Computed values

CaLaNi [Cmcm] by the RPA on formation and cohesion (on r2SCAN's orbitals) => formation energy in the random phase approximation -0.15 eV per atom
AgCu2AsS4 [I-4, tetragonal] by DFT-r2SCAN => volume 20 Å³ per atom
CoAlB3O7(OH) [P-43m, cubic] by DFT-r2SCAN => formation energy from the elements -2.3 eV per atom
Ag23Cd15Zn6S9 [P-4m2] by r2SCAN+rVV10 => computed E_gap 0.0 eV